non-crystalline In-Ga oxide of metal composition In:Ga = 1:2, O atom (bonded to 1 In and 2 Ga; 3.62 Å from the defect) at an O vacancy (charge 0; the missing O was bonded to 3 Ga; nearest metals Ga at 1.5 Å, Ga at 1.6 Å, Ga at 2.6 Å, In at 3.1 Å and Ga at 3.4 Å) | LAK on r2SCAN geometries (remark: such values missed their lab check; a learned potential made the glass) | ¹⁷O quadrupole coupling constant (C_Q): 6.05 MHz
non-crystalline Ga-Zn oxide of metal composition Ga:Zn = 1:2, O atom (bonded to 4 Zn; 3.49 Å from the defect) at interstitial H (charge +1; as a hydroxyl; nearest metals Ga at 2.2 Å, Ga at 2.4 Å, Zn at 2.5 Å, Zn at 2.7 Å and Zn at 2.9 Å) | LAK on r2SCAN geometries (remark: such values missed their lab check; a learned potential made the glass; the sign means little, as η is near 1) | ¹⁷O quadrupole coupling constant (C_Q): -1.31 MHz
amorphous In-Ga oxide (In:Ga = 1:5), O atom (bonded to 2 In and 1 Ga; 2.69 Å from the defect) at an O vacancy (charge +2; the missing O was bonded to 1 In and 2 Ga; nearest metals Ga at 2.1 Å, In at 2.3 Å, Ga at 3.1 Å, Ga at 3.5 Å and In at 3.6 Å) | DFT (r2SCAN) (remark: such values missed their lab check; a learned potential made the glass) | ¹⁷O quadrupole coupling constant (C_Q): -5.59 MHz | EFG asymmetry parameter η: 0.52
amorphous oxide with a metal composition of In:Ga:Zn = 4:1:1, O atom (bonded to 3 In and 1 Zn; 3.42 Å from the defect) at an O vacancy (charge 0; the missing O was bonded to 4 In; nearest metals In at 1.8 Å, In at 2.1 Å, In at 2.2 Å, In at 2.8 Å and In at 3.5 Å) | DFT (r2SCAN) (remark: such values missed their lab check; a learned potential made the glass; includes a lasting rearrangement of the glass) | ¹⁷O quadrupole coupling constant (C_Q): 1.83 MHz | EFG asymmetry parameter η: 0.41
amorphous oxide with a metal composition of In:Ga:Zn = 10:1:1, O atom (bonded to 3 In at 2.08 to 2.14 Å), defect-free, melt-quenched sample 6 | LAK on r2SCAN geometries (remark: such values missed their lab check; a learned potential made the glass; the sign means little, as η is near 1) | ¹⁷O quadrupole coupling constant (C_Q): -4.88 MHz
non-crystalline Ga-Zn oxide of metal composition Ga:Zn = 2:1, O atom (bonded to 3 Ga; 2.63 Å from the defect) at an O vacancy holding one H (charge -1; as H on metal; the missing O was bonded to 2 Ga and 2 Zn; nearest metals Ga at 1.8 Å, Zn at 2.1 Å, Zn at 2.1 Å, Ga at 2.4 Å and Ga at 3.3 Å) | LAK on r2SCAN geometries (remark: such values missed their lab check; a learned potential made the glass; metals trap two of the electrons; includes a lasting rearrangement of the glass) | ¹⁷O quadrupole coupling constant (C_Q): 5.77 MHz
InGaZnO₄ in the amorphous phase, O atom (bonded to 1 In and 2 Ga; 2.67 Å from the defect) at an O vacancy (charge +2; the missing O was bonded to 2 In and 2 Ga; nearest metals In at 2.2 Å, Ga at 2.3 Å, Ga at 2.4 Å, In at 2.7 Å and Ga at 3.3 Å) | LAK on r2SCAN geometries (remark: such values missed their lab check; a learned potential made the glass) | ¹⁷O quadrupole coupling constant (C_Q): -4.58 MHz
non-crystalline In-Zn oxide of metal composition In:Zn = 1:1, O atom (bonded to 2 In and 2 Zn; 2.93 Å from the defect) at interstitial H (charge +1; as a hydroxyl; nearest metals Zn at 2.3 Å, Zn at 2.3 Å, Zn at 2.6 Å, In at 2.6 Å and In at 2.8 Å) | LAK on r2SCAN geometries (remark: such values missed their lab check; a learned potential made the glass) | ¹⁷O quadrupole coupling constant (C_Q): 2.53 MHz
amorphous oxide with a metal composition of In:Ga:Zn = 1:3:6, O atom (bonded to 1 In and 4 Zn; 3.61 Å from the defect) at interstitial H (charge +1; as a hydroxyl; nearest metals Ga at 2.4 Å, Ga at 2.5 Å, Zn at 2.6 Å, Zn at 2.7 Å and Ga at 2.9 Å) | DFT (r2SCAN) (remark: such values missed their lab check; a learned potential made the glass) | ¹⁷O quadrupole coupling constant (C_Q): 1.27 MHz | EFG asymmetry parameter η: 0.30
amorphous In-Ga-Zn oxide (In:Ga:Zn = 5:1:6), O atom (bonded to 1 In and 3 Zn at 1.96 to 2.16 Å), defect-free, quenched sample 7 | r2SCAN with semicore states (remark: such values missed their lab check; a learned potential made the glass) | ¹⁷O quadrupole coupling constant (C_Q): -2.28 MHz
amorphous Ga-Zn oxide (Ga:Zn = 5:1), O atom (bonded to 3 Ga; 3.12 Å from the defect) at an O vacancy with one H 2.8 Å away (charge -1; as H on metal; the missing O was bonded to 3 Ga; the metals nearest to the vacant site are Ga at 1.5 Å, Ga at 1.6 Å, Ga at 2.3 Å, Ga at 2.9 Å and Ga at 3.1 Å) | LAK on r2SCAN geometries (remark: such values missed their lab check; a learned potential made the glass; metals trap two of the electrons) | ¹⁷O quadrupole coupling constant (C_Q): 4.20 MHz
non-crystalline In-Ga oxide of metal composition In:Ga = 1:1, O atom (bonded to 1 In and 2 Ga at 1.84 to 2.15 Å), defect-free, melt-quenched sample 5 | r2SCAN with semicore states (remark: such values missed their lab check; a learned potential made the glass) | ¹⁷O quadrupole coupling constant (C_Q): 5.24 MHz
amorphous In-Ga-Zn oxide (In:Ga:Zn = 2:3:1), O atom (bonded to 1 In and 2 Ga; 2.95 Å from the defect) at interstitial H (charge -1; as a hydroxyl; nearest metals Ga at 2.3 Å, In at 2.8 Å, In at 2.8 Å, In at 2.9 Å and Ga at 2.9 Å) | LAK on r2SCAN geometries (remark: such values missed their lab check; a learned potential made the glass; metals trap two of the electrons, and in HSE06 such forms are almost never as stable as charge +1; includes a lasting rearrangement of the glass) | ¹⁷O quadrupole coupling constant (C_Q): 4.68 MHz
non-crystalline Ga-Zn oxide of metal composition Ga:Zn = 1:5, O atom (bonded to 4 Zn; 3.00 Å from the defect) at an O vacancy holding one H (charge +1; as H on metal; the missing O was bonded to 1 Ga and 2 Zn; nearest metals Ga at 1.8 Å, Zn at 1.9 Å, Zn at 2.4 Å, Zn at 3.3 Å and Zn at 3.6 Å) | DFT (r2SCAN) (remark: such values missed their lab check; a learned potential made the glass) | ¹⁷O quadrupole coupling constant (C_Q): 3.53 MHz | EFG asymmetry parameter η: 0.84
non-crystalline In-Ga oxide of metal composition In:Ga = 2:1, O atom (bonded to 3 In and 1 Ga; 3.49 Å from the defect) at interstitial H (charge -1; as H on metal; nearest metals In at 1.8 Å, In at 1.8 Å, Ga at 3.0 Å, Ga at 3.1 Å and In at 3.3 Å) | DFT (r2SCAN) (remark: such values missed their lab check; a learned potential made the glass; usually not the lowest form at this charge) | ¹⁷O quadrupole coupling constant (C_Q): 2.37 MHz | EFG asymmetry parameter η: 0.46
amorphous In-Ga-Zn oxide (In:Ga:Zn = 2:1:3), O atom (bonded to 2 In and 2 Zn; 2.98 Å from the defect) at an O vacancy (charge 0; the missing O was bonded to 1 In, 1 Ga and 1 Zn; nearest metals Ga at 1.7 Å, Zn at 1.7 Å, In at 2.2 Å, In at 3.0 Å and Zn at 3.3 Å) | DFT (r2SCAN) (remark: such values missed their lab check; a learned potential made the glass) | ¹⁷O quadrupole coupling constant (C_Q): -3.18 MHz | EFG asymmetry parameter η: 0.87
amorphous In-Ga-Zn oxide (In:Ga:Zn = 3:1:1), O atom (bonded to 3 In and 1 Zn; 2.98 Å from the defect) at an O vacancy with one H 3.4 Å away (charge -1; as H on metal; the missing O was bonded to 2 In, 1 Ga and 1 Zn; the metals nearest to the vacant site are In at 1.9 Å, In at 1.9 Å, In at 2.5 Å, Zn at 2.5 Å and Ga at 3.3 Å) | DFT (r2SCAN) (remark: such values missed their lab check; a learned potential made the glass; metals trap two of the electrons, and in HSE06 such forms are almost never as stable as charge +1) | ¹⁷O quadrupole coupling constant (C_Q): 2.31 MHz | EFG asymmetry parameter η: 0.85
amorphous In-Zn oxide (In:Zn = 2:1), O atom (bonded to 3 In and 1 Zn; 3.31 Å from the defect) at an O vacancy holding one H (charge -1; as H on metal; the missing O was bonded to 4 In; nearest metals In at 1.7 Å, In at 2.4 Å, In at 2.5 Å, In at 2.5 Å and Zn at 2.8 Å) | LAK on r2SCAN geometries (remark: such values missed their lab check; a learned potential made the glass; it may ionize in a larger cell; metals trap two of the electrons, and in HSE06 such forms are almost never as stable as charge +1; includes a lasting rearrangement of the glass; the sign means little, as η is near 1) | ¹⁷O quadrupole coupling constant (C_Q): 1.67 MHz
non-crystalline In-Ga oxide of metal composition In:Ga = 3:1, O atom (bonded to 3 In and 1 Ga at 2.02 to 2.16 Å), defect-free, melt-quenched sample 8 | r2SCAN with semicore states (remark: such values missed their lab check; a learned potential made the glass) | ¹⁷O quadrupole coupling constant (C_Q): -1.07 MHz
non-crystalline Ga-Zn oxide of metal composition Ga:Zn = 1:1, O atom (bonded to 2 Ga and 1 Zn at 1.82 to 1.96 Å) (the higher in coupling of 2 such), defect-free, melt-quenched sample 4 | LAK on r2SCAN geometries (remark: such values missed their lab check; a learned potential made the glass) | ¹⁷O quadrupole coupling constant (C_Q): 5.46 MHz
non-crystalline In-Zn oxide of metal composition In:Zn = 1:3, O atom (neighbours Zn at 1.92 Å (which has 4 O), Zn at 1.95 Å (3 O), Zn at 1.98 Å (4 O), Zn at 2.05 Å (4 O); 2.71 Å from the defect) at an O vacancy (charge 0; the missing O was bonded to 1 In and 3 Zn; nearest metals Zn at 1.5 Å, Zn at 1.5 Å, In at 2.1 Å, Zn at 2.5 Å and Zn at 3.0 Å) | LAK on r2SCAN geometries (remark: such values missed their lab check; a learned potential made the glass; it may ionize in a larger cell) | ¹⁷O quadrupole coupling constant (C_Q): 2.86 MHz | EFG asymmetry parameter η: 0.27
amorphous Ga2O3, O atom (bonded to 3 Ga; 1.64 Å from the defect) at an O vacancy (charge +2; the missing O was bonded to 3 Ga; nearest metals Ga at 1.6 Å, Ga at 2.1 Å, Ga at 2.2 Å, Ga at 3.1 Å and Ga at 3.3 Å) | LAK on r2SCAN geometries (remark: such values missed their lab check; a learned potential made the glass; includes a lasting rearrangement of the glass) | ¹⁷O quadrupole coupling constant (C_Q): 4.07 MHz
amorphous oxide with a metal composition of In:Ga:Zn = 1:4:1, O atom (bonded to 1 In, 2 Ga and 1 Zn at 1.91 to 2.16 Å), defect-free, melt-quenched sample 6 | LAK on r2SCAN geometries (remark: such values missed their lab check; a learned potential made the glass) | ¹⁷O quadrupole coupling constant (C_Q): -1.44 MHz
amorphous In-Ga-Zn oxide (In:Ga:Zn = 2:1:2), O atom (bonded to 2 In, 1 Ga and 1 Zn; 3.22 Å from the defect) at an O vacancy (charge +2; the missing O was bonded to 1 In, 1 Ga and 2 Zn; nearest metals Ga at 2.1 Å, Zn at 2.4 Å, In at 2.6 Å, Zn at 2.8 Å and In at 3.1 Å) | DFT (r2SCAN) (remark: such values missed their lab check; a learned potential made the glass; includes a lasting rearrangement of the glass; the sign means little, as η is near 1) | ¹⁷O quadrupole coupling constant (C_Q): 1.48 MHz | EFG asymmetry parameter η: 0.98